DFT results

the second transition state in the aqueous cleavage of the Si-Ge bond of SiH2(GeH3)-GeH3 (a cluster model of SiGe) by HF2⁻, 1 further explicit water, etchant at 1 mol/L, associative path; at this point: Si-Ge breaks and 2 H transfers by ωB97M-V/SMD//B3LYP-D4 => partial charge on the central Si from IAO population analysis 0.94 e, IAO charge on the leaving Ge -0.10 e
third transition state in the aqueous cleavage of the Si-P bond of Si(OH)3-PH2 (a cluster model of phosphorus-doped silicon) by water, 3 further explicit waters, in pure water, associative path; at this point: H transfer by ωB97M-V/SMD//B3LYP-D4 => partial charge on the central Si from IAO population analysis 1.95 e, IAO charge on the leaving P -0.67 e